With HISS, we obtain for the (1 1 0) HfNb2CN2 surface in I4mm (6.7 Å film) (remark: doubtful) a vacuum work function of 2.5 eV.
Calculations on the (11-20) BaCa2Mg2In2 surface in R-3m (12.7 Å film) with HSE yield a vacuum work function of 3.4 eV.
Calculations on a (100) surface slab of Pt2Al (about 11 Å thick) with HISS yield a vacuum work function of 4.7 eV.
With EV93, we obtain for the (10-10) surface of YNiIn in P-62m (12.7 Å film) a vacuum work function of 2.9 eV.